DFT results

r2SCAN gives Ca3NbN3 (Cmcm) a magnetic moment of 0.00 μB/atom.
r2SCAN+rVV10 predicts that NiSeI (P3m1) has a magnetic moment of 0.36 μB/atom.
PBE gives Co2C (#58) a magnetic moment of 0.00 μB/atom.
PBE predicts that MgO2 (#191) has a magnetic moment of 0.00 μB/atom.